Simulation summary

## Cl_O defect in a-In-Ga-Zn-O with a cation ratio of In:Ga:Zn = 1:1:2, at an O site originally bonded to In at 2.04 Å, Zn at 2.07 Å, Zn at 2.10 Å, In at 2.17 Å, Fermi level at the conduction band minimum, against ½Cl2 and ½O2
HSE06 results
remark: a learned potential made the glass; not checked against measurements; one site in one model; includes a lasting rearrangement of the glass
formation energy in charge state +1: 0.82 eV
formation energy in charge state -1: 1.62 eV

## Ti(N(CH3)2)(NH3)Cp adsorbed on N/Ti-terminated TiN(100)
r2SCAN+rVV10//rev-vdW-DF2 results
remark: the same calculation in rev-vdW-DF2 missed its lab check
formation energy ΔE_f with respect to solid titanium and gaseous CH4, NH3 and H2: 4.93 eV

## N on O's site in amorphous In-Ga oxide (In:Ga = 1:5), at an O site originally bonded to Ga at 1.85 Å, Ga at 1.86 Å, In at 2.18 Å, Fermi level at the conduction band minimum, against ½N2 and ½O2
r2SCAN results
remark: a learned potential made the glass; not checked against measurements, and a related check on crystals missed; one site in one model
formation energy in charge state +1: 4.94 eV
formation energy in charge state -1: 4.08 eV

## F on O's site in amorphous InGaZnO4, at an O site originally bonded to Ga at 2.02 Å, In at 2.11 Å, In at 2.16 Å, In at 2.29 Å, Fermi level at the conduction band minimum, against ½F2 and ½O2
r2SCAN results
remark: a learned potential made the glass; not checked against measurements; one site in one model
formation energy in charge state +1: -1.25 eV

## Al(C2H5)2Cp adsorbed on Al-terminated Al3Ta(110)
r2SCAN+rVV10//rev-vdW-DF2 results
remark: the same calculation in rev-vdW-DF2 missed its lab check; some starts fell apart, so it may be short-lived
formation energy (against Al(C2H5)2Cp(g)): -0.87 eV
energy of formation from Al(s), CH4(g) and H2(g): 8.80 eV

## interstitial O in amorphous In2O3, at a site where it rests at charge 0 as a peroxide ion, with O bonded to In at 2.21 Å, In at 2.45 Å, In at 2.57 Å, and O bonded to In at 2.18 Å, In at 2.23 Å, Fermi level at the conduction band minimum, against ½O2
r2SCAN results
remark: a learned potential made the glass; not checked against measurements, and a related check on crystals missed; a single hole may be bound too weakly; one site in one model; a lower form of another sort isn't counted
formation energy in charge state -1: 0.13 eV

## interstitial O2 molecule in a-InGaZnO of composition In:Ga:Zn = 5:1:6, at a site beside a void where it rests at charge 0 as a triplet O2 molecule, with O bonded to In at 2.64 Å, and O bonded to Zn at 2.29 Å, Zn at 2.38 Å, Fermi level at the conduction band minimum, against O2 gas
r2SCAN results
remark: a learned potential made the glass; not checked against measurements, and a related check on crystals missed; without dispersion; one site in one model
formation energy in charge state 0: 0.80 eV

## Co(acac) adsorbed on Si-terminated CoSi2(111), acac: acetylacetonate
optB88-vdW//rev-vdW-DF2 results
remark: the same calculation in rev-vdW-DF2 missed its lab check
formation energy ΔE_f with respect to solid cobalt and gaseous CH4, H2O and H2: 4.05 eV

## Ti(CH3CH(CH2)O) adsorbed on Si/Ti-terminated C54-TiSi2(131) (axes a < b < c)
RPBE//rev-vdW-DF2 results
remark: the same calculation in rev-vdW-DF2 missed its lab check
formation energy ΔE_f with respect to solid titanium and gaseous CH4, H2O and H2: 1.55 eV

## Rh(C2H4)Cp adsorbed on Al/Rh-terminated RhAl(110)
optB88-vdW//rev-vdW-DF2 results
remark: the same calculation in rev-vdW-DF2 missed its lab check
energy of formation from Rh(s), CH4(g) and H2(g): 6.82 eV

## N_O defect in a-In-Ga-Zn-O with a cation ratio of In:Ga:Zn = 3:1:1, for E_F at the conduction band minimum and ½N2 and ½O2 reservoirs, at the oxygen site formerly bound to zinc at 2.00 and 2.06 Å and indium at 2.12 and 2.21 Å
DD-PBE0 results
remark: a learned potential made the glass; not checked against measurements, and a related check on crystals missed; a single hole may be bound too weakly; one site in one model
formation energy in charge state 0: 4.85 eV

## cyclo[CH2CH2CHCHCH] adsorbed on Al/Sc-terminated Al3Sc(111)
RPBE//rev-vdW-DF2 results
remark: the same calculation in rev-vdW-DF2 missed its lab check
formation energy w.r.t. CH4(g) + H2(g): 6.06 eV

## N_O defect in a-In-Ga-Zn-O with a cation ratio of In:Ga:Zn = 10:1:1, Fermi level at the conduction band edge, reference states ½N2 and ½O2, oxygen site with original nearest neighbors Ga (1.87 Å) and In (2.19, 2.31 Å)
HISS results
remark: a learned potential made the glass; not checked against measurements, and a related check on crystals missed; a single hole may be bound too weakly; one site in one model
formation energy in charge state 0: 4.54 eV

## atomic N adsorbed on Si-terminated hexagonal MoSi2(10-11)
rev-vdW-DF2 results
remark: this method missed its lab check
formation energy w.r.t. NH3(g) + H2(g): 0.34 eV

## Ru(cyclo[CCHCHCHCHCH])(chd) adsorbed on Ru(10-15), chd: 1,3-cyclohexadiene
optB88-vdW//rev-vdW-DF2 results
remark: the same calculation in rev-vdW-DF2 missed its lab check
energy of formation from Ru(s), CH4(g) and H2(g): 8.59 eV

## self-trapped holes (a peroxide at charge +2) in amorphous Ga2O3, on atoms within a few Å of an O site at the top of the valence band, originally bonded to Ga at 1.78 Å, Ga at 1.92 Å, Ga at 1.94 Å, Fermi level at the conduction band minimum, against the perfect film
HISS results
remark: a learned potential made the glass; not checked against measurements, and a related check on crystals missed; one site in one model
formation energy in charge state +2: 5.41 eV

## CH3C(O)CC(CH2)O/Mo(110) adsorption system
optB88-vdW//rev-vdW-DF2 results
remark: the same calculation in rev-vdW-DF2 missed its lab check
formation energy taking CH4(g), H2O(g) and H2(g) as reference states: 2.81 eV

## CH3N(CH)N adsorbed on Pt(111)
rev-vdW-DF2 results
remark: this method missed its lab check
formation energy taking CH4(g), NH3(g) and H2(g) as reference states: 3.64 eV

## H2O/2OH defect from one additional water molecule in amorphous In-Ga-Zn-O (cation composition 1:2:1), mean over sites beside voids, Fermi level at the conduction band minimum, against water vapour
DD-PBE0 results
remark: a learned potential made the glass; not checked against measurements, and a related check on crystals missed; without dispersion
formation energy (charge 0, as two hydroxyls): -0.96 eV
formation energy (charge 0, as a whole molecule): -0.43 eV

## a Si vacancy near the interface of HfO2 on Si(001), 4.6 Å into the Si from interface 1, the upper (001) face of Si against HfO2, at a site bonded to 4 Si, Fermi level at the VBM of Si, against Si
r2SCAN results
remark: one site in one model; the defect moves or rebonds away from this site; not checked against measurements
defect formation energy in charge state 0: 2.38 eV
defect formation energy in charge state -2: 4.02 eV

## interstitial oxygen close to the interface of amorphous Al2O3 with the (001) face of In2O3 in the bixbyite structure, 1.9 Å into the amorphous Al2O3 from interface 2, bonded to 2 Al + 1 In at charge +2, bonded to 4 Al at charge -2, Fermi level at the VBM of bixbyite In2O3, against O2 molecules
HSE06 results
remark: one site in one model; the defect moves or rebonds away from this site; its depth differs with its charge; not checked against measurements
defect formation energy in charge state +1: 0.21 eV
defect formation energy in charge state -1: 3.82 eV

## Ni(CH3N(CH3)CH2CHN(CH3)CH3) adsorbed on Ni-terminated δ-Ni2Si(100) (axes b < a < c)
r2SCAN+rVV10//rev-vdW-DF2 results
remark: the same calculation in rev-vdW-DF2 missed its lab check
formation energy ΔE_f with respect to solid nickel and gaseous CH4, NH3 and H2: 4.42 eV

## F at an interstitial site in amorphous In-Ga oxide (In:Ga = 3:1 at. ratio), site occupied as fluoride at defect charge -1, F shared by two In cations 2.05 and 2.18 Å away, electron chemical potential at the CBM, ½F2 reference state
HISS results
remark: a learned potential made the glass; not checked against measurements; one site in one model
formation energy in charge state -1: -3.69 eV

## CH2NH2 adsorbed on NiAl(110) exposing both Al and Ni atoms
r2SCAN+rVV10//rev-vdW-DF2 results
remark: the same calculation in rev-vdW-DF2 missed its lab check
formation energy taking CH4(g), NH3(g) and H2(g) as reference states: 0.89 eV

## atomic O adsorbed on Rh(211) precovered with 1.7 hfac per nm², 1.78 nm² cell, hfac: hexafluoroacetylacetonate
optB88-vdW//rev-vdW-DF2 results
remark: the same calculation in rev-vdW-DF2 missed its lab check on clean surfaces; the search may have missed a lower arrangement of the layer
formation energy w.r.t. H2O(g) + H2(g): 0.05 eV

## SiCl3/Ni(111) adsorption system
r2SCAN+rVV10//rev-vdW-DF2 results
remark: the same calculation in rev-vdW-DF2 missed its lab check
formation energy taking HCl(g), SiH4(g) and H2(g) as reference states: -4.07 eV

## Al(hfac) adsorbed on Al-terminated θ-CuAl2(001), hfac: hexafluoroacetylacetonate
r2SCAN+rVV10//rev-vdW-DF2 results
remark: the same calculation in rev-vdW-DF2 missed its lab check
formation energy w.r.t. Al(s) + H2O(g) + CH4(g) + HF(g) + H2(g): 7.55 eV

## amorphous indium gallium zinc oxide (In:Ga:Zn = 1:1:4 in atomic ratio) with interstitial fluorine, fluoride site in the -1 state, F–cation distances 2.02 Å (Zn), 2.07 Å (Zn), 2.23 Å (In), E_F at the CB edge, w.r.t. ½F2
HSE06 results
remark: a learned potential made the glass; not checked against measurements; one site in one model
formation energy in charge state -1: -3.16 eV

## CF3C(O)2CHC(O)CF(O)O/Cu(111) adsorption system
RPBE//rev-vdW-DF2 results
remark: the same calculation in rev-vdW-DF2 missed its lab check
E_form using H2O, CH4, HF and H2 gases as references: 15.27 eV

## F_O defect in a-In-Ga-Zn-O with a cation ratio of In:Ga:Zn = 4:2:3, mean over sites, Fermi level at the conduction band minimum, against ½F2 and ½O2
HSE06 (relaxed in HSE06) results
remark: a learned potential made the glass; not checked against measurements
formation energy in charge state +1: -0.95 eV

## CH3CNHCH2/Ir(111) adsorption system
optB88-vdW//rev-vdW-DF2 results
remark: the same calculation in rev-vdW-DF2 missed its lab check
formation energy taking CH4(g), NH3(g) and H2(g) as reference states: 1.67 eV

## F_O defect in a-In-Ga-Zn-O with a cation ratio of In:Ga:Zn = 3:2:1, O site, d(In–O) = 2.08, 2.13, 2.27 Å in the defect-free cell, E_F = E_CBM, chemical potentials from ½F2 and ½O2
r2SCAN results
remark: a learned potential made the glass; not checked against measurements; one site in one model; in a larger cell the conduction band may take its electrons
formation energy in charge state -1: -0.20 eV